{"compound": "beta-MnB", "method": "DFT (r2SCAN)", "ρ_calc [g/cm³]": 6.56, "energy above the convex hull of competing phases [meV atom⁻¹]": -81, "cohesive energy per atom [eV per atom]": 5.18, "DOS at the Fermi level [per eV per atom]": 0.19, "experiment": "density 6.2 g/cm³ (288 K)"}
{"compound": "hexagonal Cs₂GeO₃", "space_group": "P6₃, no. 173", "method": "DFT (r2SCAN)", "ρ_calc [g/cm³]": 4.22, "cohesive energy per atom [eV per atom]": 4.17}
{"compound": "cubic intermetallic ZrCu", "space_group": "Pm-3m, no. 221", "method": "DFT (r2SCAN)", "ρ_calc [g/cm³]": 7.40, "energy above the convex hull of competing phases [meV atom⁻¹]": 46, "cohesive energy per atom [eV per atom]": 4.91, "DOS at the Fermi level [per eV per atom]": 0.52, "experiment": "ZrCu (amorphous, metallic glass): density 7.33 g/cm³"}
{"compound": "hexagonal PbCoGeO₄", "space_group": "P6₃, no. 173", "method": "r²SCAN+U", "ρ_calc [g/cm³]": 6.22}
{"compound": "cubic intermetallic Sr₄SnBi₄", "space_group": "P-43n, no. 218", "method": "r²SCAN+rVV10", "ρ_calc [g/cm³]": 6.32, "energy above the convex hull of competing phases [meV atom⁻¹]": 30, "cohesive energy per atom [eV per atom]": 3.26}
{"compound": "cubic intermetallic Cu₃In₇", "space_group": "Im-3m, no. 229", "method": "DFT (r2SCAN)", "ρ_calc [g/cm³]": 7.89, "energy above the convex hull of competing phases [meV atom⁻¹]": 67, "cohesive energy per atom [eV per atom]": 2.85, "DOS at the Fermi level [per eV per atom]": 0.37}
{"compound": "LN-type ZnTiO₃", "method": "r²SCAN+U", "ρ_calc [g/cm³]": 5.21, "energy above the convex hull of competing phases [meV atom⁻¹]": 37, "experiment": "ZnTiO3 (R-3): density 5.12 g/cm³ (298 K)"}
{"compound": "hexagonal Pt₂B (platinum boride)", "space_group": "P6₃/mmc, no. 194", "method": "DFT (r2SCAN)", "ρ_calc [g/cm³]": 17.36, "energy above the convex hull of competing phases [meV atom⁻¹]": 91, "cohesive energy per atom [eV per atom]": 6.04, "DOS at the Fermi level [per eV per atom]": 0.60}
{"compound": "ScAl2MoO6", "space_group": "R-3m", "method": "r²SCAN+U", "ρ_calc [g/cm³]": 4.61, "energy above the convex hull of competing phases [meV atom⁻¹]": 50}
{"compound": "tetragonal Mg₁₅NiO₁₆ (magnesium nickel oxide)", "space_group": "P4/mmm, no. 123", "method": "r²SCAN+U", "ρ_calc [g/cm³]": 3.80, "energy above the convex hull of competing phases [meV atom⁻¹]": 1}
{"compound": "tetragonal Ir₅SiB₂", "space_group": "I4/mcm, no. 140", "method": "DFT (PBEsol)", "ρ_calc [g/cm³]": 17.65, "energy above the convex hull of competing phases [meV atom⁻¹]": 300, "DOS at the Fermi level [per eV per atom]": 0.64}
{"compound": "anorpiment (As2S3)", "space_group": "P-1", "method": "r²SCAN+D4", "ρ_calc [g/cm³]": 3.27, "energy above the convex hull of competing phases [meV atom⁻¹]": -23, "experiment": "As2S3 (monoclinic, P21/c): density 3.46 g/cm³ (298 K)"}